| Crystal | Symmetry | Case | Functional | Remark | Result |
|---|---|---|---|---|---|
| hexagonal LaYNi4Sn2(11-20) surface | P-6m2 | d_slab = 8.7 Å | GGA-PBEsol | - | density of states within about 0.2 eV of the Fermi energy 0.723 states/eV per atom |
| orthorhombic Sc6NiZn5(010) surface | Cmmm | d_slab = 20.8 Å | HSE | - | density of states within about 0.2 eV of the Fermi energy 0.540 states/eV per atom |
| tetragonal BaMgAu2Zn(100) surface | I-4m2 | d_slab = 6.5 Å | r²SCAN+SOC | - | density of states within about 0.2 eV of the Fermi energy 0.384 states/eV per atom |
| D022 NbAl3(100) surface | - | d_slab = 3.8 Å | r²SCAN | - | density of states within about 0.2 eV of the Fermi energy 0.855 states/eV per atom |
| tetragonal ordered TaW0.5Mo1.5N2(110) surface | P4mm | d_slab = 4.2 Å | r²SCAN | - | density of states within about 0.2 eV of the Fermi energy 0.809 states/eV per atom |
| Ti3Ga | Pm-3m | (111) surface, 13.7 Å film | r²SCAN+SOC | - | density of states within about 0.2 eV of the Fermi energy 1.198 states/eV per atom |
| orthorhombic CoNi3(100) surface | Imm2 | d_slab = 3.7 Å | HSE | doubtful: the run may have ended in a false, metastable or unconverged electronic or spin state | density of states within about 0.2 eV of the Fermi energy 0.231 states/eV per atom; spin polarization around the Fermi energy -22.80 %; largest atomic spin magnetic moment 2.203 Bohr magnetons |
| tetragonal CaRuIrSi2(100) surface | I-4m2 | d_slab = 6.2 Å | v2-sregTM | - | density of states within about 0.2 eV of the Fermi energy 0.610 states/eV per atom |
| Fe | R-3m | - | r²SCAN | - | density of states within about 0.2 eV of the Fermi energy 1.264 states/eV per atom; mean carrier speed at the Fermi energy 3.139 10⁵ m/s |
| monoclinic Sr5Ca2(010) surface | C2/m | d_slab = 8.7 Å | MGGAC | - | density of states within about 0.2 eV of the Fermi energy 0.910 states/eV per atom |
| tetragonal ordered Ta0.875Nb0.125(100) surface | I4/mmm | d_slab = 11.6 Å | HSE | - | density of states within about 0.2 eV of the Fermi energy 0.994 states/eV per atom |
| TaRh2 | - | slab model of the (001) surface, with a thickness of about 12 Å | r²SCAN | - | density of states within about 0.2 eV of the Fermi energy 0.516 states/eV per atom |
| tetragonal YB2C2 | I4/mcm | - | r²SCAN+D3(BJ) | - | density of states within about 0.2 eV of the Fermi energy 0.159 states/eV per atom |
| trigonal WMoCrC3(11-20) surface | P3m1 | d_slab = 4.3 Å | HSE | - | density of states within about 0.2 eV of the Fermi energy 0.378 states/eV per atom |
| trigonal Rh7Pt2(0001) surface | P-31m | d_slab = 6.6 Å | GGA-PBEsol | - | density of states within about 0.2 eV of the Fermi energy 1.839 states/eV per atom |
| monoclinic NiAuSn3(110) surface | P21/c | d_slab = 9.2 Å | HISS | - | density of states within about 0.2 eV of the Fermi energy 0.259 states/eV per atom |
| tetragonal TaCo4Al3(100) surface | I4/mmm | d_slab = 10.2 Å | r²SCAN+rVV10 | - | density of states within about 0.2 eV of the Fermi energy 0.415 states/eV per atom; spin polarization around the Fermi energy 23.02 %; largest atomic spin magnetic moment 1.131 Bohr magnetons |
| tetragonal PdAuAgCu(110) surface | P4mm | d_slab = 8.1 Å | r²SCAN | doubtful | density of states within about 0.2 eV of the Fermi energy 0.381 states/eV per atom |
| monoclinic Ni8Ga2Sb(001) surface | C2/m | d_slab = 5.5 Å | r²SCAN | - | density of states within about 0.2 eV of the Fermi energy 1.035 states/eV per atom |
| Li2CuSn2 | - | (001) film, about 10 Å thick, with In for the outermost Li | HISS | doubtful | density of states within about 0.2 eV of the Fermi energy 0.367 states/eV per atom |
| tetragonal Ta2Rh(100) surface | I4/mcm | d_slab = 12.5 Å | optB88-vdW | - | density of states within about 0.2 eV of the Fermi energy 0.974 states/eV per atom |
| Ti5WCo4 | P4/mmm | - | GGA-PBEsol | - | density of states within about 0.2 eV of the Fermi energy 1.034 states/eV per atom; shear modulus (VRH average) 55.48 GPa; VRH Young's modulus 152.1 GPa; single-crystal elastic constant C11 252.9 GPa; single-crystal elastic constant C12 199.7 GPa; single-crystal elastic constant C13 135.2 GPa |
| trigonal Ti6Bi2N(0001) surface | P-3m1 | d_slab = 14.4 Å | vdW-DF2 | - | density of states within about 0.2 eV of the Fermi energy 1.304 states/eV per atom |
| trigonal RuIrPd(11-20) surface | P3m1 | d_slab = 5.4 Å | GGA-PBEsol | - | density of states within about 0.2 eV of the Fermi energy 1.366 states/eV per atom |